Computed values

With DFT-PBEsol, we obtain for the V_In⁰ defect (site 5 of 5) in In₅Al₃P₈ in No. 160 (48 atoms/cell) a net μ_spin per cell of 1.038 Bohr magnetons and a maximum spin magnetic moment on a single atom of 0.302 Bohr magnetons.
With DFT-PBE, we obtain for the V_N⁰ defect (site 6 of 6) in Ga₂AlN₃ in No. 8 (36 atoms/cell) (remark: doubtful: the moment doesn't fit the electron count, so bands are partly filled on this k-mesh) a net μ_spin per cell of 0.639 Bohr magnetons and a maximum spin magnetic moment on a single atom of 0.044 Bohr magnetons.
With WC, we obtain for the Mo_In defect in rhombohedral In₂O₃ (1/16 substitution) (remark: doubtful: the moment doesn't fit the electron count, so bands are partly filled on this k-mesh) a net μ_spin per cell of 2.641 Bohr magnetons and a maximum spin magnetic moment on a single atom of 2.124 Bohr magnetons.
With DFT-PBE, we obtain for the V_Cd⁰ defect in CdZn₃S₂Se₂ in No. 156 (32 atoms/cell) (remark: doubtful: the moment doesn't fit the electron count, so bands are partly filled on this k-mesh) a net μ_spin per cell of 0.529 Bohr magnetons and a maximum spin magnetic moment on a single atom of 0.081 Bohr magnetons.
Calculations on the V_Ti⁰ defect (site 1 of 2) in BaSrTi₂O₆ in No. 8 (30 atoms/cell) with DFT (LDA) yield a net μ_spin per cell of 3.998 Bohr magnetons and a maximum spin magnetic moment on a single atom of 0.452 Bohr magnetons.
Calculations on the V_Mo⁰ defect in WMoS₃Se in No. 156 (24 atoms/cell) with PBE+D3(BJ) (remark: doubtful: the moment doesn't fit the electron count, so bands are partly filled on this k-mesh) yield a net μ_spin per cell of 1.125 Bohr magnetons and a maximum spin magnetic moment on a single atom of 0.144 Bohr magnetons.
Calculations on Nb substituting for W in WMoS2Se2 in P-3m1 (1 in 6) with r²SCAN+rVV10 (remark: doubtful) yield a net μ_spin per cell of 0.270 Bohr magnetons and a maximum spin magnetic moment on a single atom of 0.058 Bohr magnetons.
Calculations on the V_Ga⁰ defect (site 3 of 3) in a sheet of AlGa₅Se₆ (36 atoms/cell) with DFT-PBE yield a net μ_spin per cell of 1 Bohr magnetons and a maximum spin magnetic moment on a single atom of 0.112 Bohr magnetons.
With DFT (LDA), we obtain for the V_Ge⁰ defect in scheelite ZrGeO₄ (24 atoms/cell) (remark: doubtful) a net μ_spin per cell of 4 Bohr magnetons and a maximum spin magnetic moment on a single atom of 0.649 Bohr magnetons.
Calculations on Sb substituting for Ge (site 1 of 2) in GeSe2 in Fdd2 (16.7% Sb) with DFT-PBE yield a net μ_spin per cell of 1 Bohr magnetons and a maximum spin magnetic moment on a single atom of 0.141 Bohr magnetons.
With r²SCAN+D3(BJ), we obtain for the Cl_S defect (next to 3 Sn) in TiSnS₂Se₂ in No. 156 (1/8 substitution) (remark: doubtful) a net μ_spin per cell of 0.335 Bohr magnetons and a maximum spin magnetic moment on a single atom of 0.119 Bohr magnetons.
With PBEsol+D3(BJ), we obtain for Al substituting for Sn in SnSi2O6 in C2 (1 in 4) a net μ_spin per cell of 1 Bohr magnetons and a maximum spin magnetic moment on a single atom of 0.146 Bohr magnetons.
Calculations on the V_Al⁰ defect (site 2 of 3) in InAl₃N₄ in No. 8 (32 atoms/cell) with DFT-PBEsol (remark: doubtful: the moment doesn't fit the electron count, so bands are partly filled on this k-mesh) yield a net μ_spin per cell of 1.724 Bohr magnetons and a maximum spin magnetic moment on a single atom of 0.439 Bohr magnetons.
Calculations on the V_As⁰ defect (next to 1 Al and 3 In) in In₃GaAlAs₅ in No. 8 (30 atoms/cell) with PBE+D3(BJ) (remark: doubtful) yield a net μ_spin per cell of 0.054 Bohr magnetons and a maximum spin magnetic moment on a single atom of 0.005 Bohr magnetons.
With DFT-PBE, we obtain for the Ga_Cd defect in CaCdSSe in No. 25 (x_Ga = 25%) (remark: doubtful) a net μ_spin per cell of 0.183 Bohr magnetons and a maximum spin magnetic moment on a single atom of 0.033 Bohr magnetons.
Calculations on Cl substituting for Se in ZrTiS3Se in P3m1 (1 in 4) with rev-vdW-DF2 (remark: doubtful) yield a net μ_spin per cell of 0.117 Bohr magnetons and a maximum spin magnetic moment on a single atom of 0.031 Bohr magnetons.
With DFT-PBEsol, we obtain for the V_As⁰ defect (next to 3 Al and 1 Ga) in GaAl₂As₃ in No. 156 (24 atoms/cell) (remark: doubtful: the moment doesn't fit the electron count, so bands are partly filled on this k-mesh) a net μ_spin per cell of 0.777 Bohr magnetons and a maximum spin magnetic moment on a single atom of 0.045 Bohr magnetons.
Calculations on the V_O⁰ defect in AgNO₂ in No. 44 (32 atoms/cell) with r²SCAN+D3(BJ) yield a net μ_spin per cell of 2 Bohr magnetons and a maximum spin magnetic moment on a single atom of 0.763 Bohr magnetons.
With DFT-PBEsol, we obtain for the Ge_Co defect in layered LiCoO₂ in No. 166 (1/7 substitution) a net μ_spin per cell of 1.008 Bohr magnetons and a maximum spin magnetic moment on a single atom of 0.147 Bohr magnetons.
With DFT (LDA), we obtain for the Co_Cu⁰ defect in stannite-type Cu₂CoSnS₄ (32 atoms/cell) (remark: doubtful) a net μ_spin per cell of 0.222 Bohr magnetons and a maximum spin magnetic moment on a single atom of 1.550 Bohr magnetons.
Calculations on the V_In⁰ defect in InAlSb₂ in No. 156 (36 atoms/cell) with DFT (r2SCAN) (remark: doubtful) yield a net μ_spin per cell of 0.246 Bohr magnetons and a maximum spin magnetic moment on a single atom of 0.032 Bohr magnetons.
With DFT-PBE, we obtain for the Ge_Bi defect in LuBiAl₂O₆ in No. 146 (1/4 substitution) a net μ_spin per cell of 0.998 Bohr magnetons and a maximum spin magnetic moment on a single atom of 0.286 Bohr magnetons.
Calculations on the V_As⁰ defect in ZB InAs (32 atoms/cell) with DFT-PBE (remark: doubtful: the moment doesn't fit the electron count, so bands are partly filled on this k-mesh) yield a net μ_spin per cell of 0.749 Bohr magnetons and a maximum spin magnetic moment on a single atom of 0.031 Bohr magnetons.
With PBE+D3(BJ), we obtain for Cd substituting for In (next to 1 In and 3 S) in In3GaSe2S2 in P3m1 (1 in 12) (remark: doubtful: the moment doesn't fit the electron count, so bands are partly filled on this k-mesh) a net μ_spin per cell of 0.554 Bohr magnetons and a maximum spin magnetic moment on a single atom of 0.026 Bohr magnetons.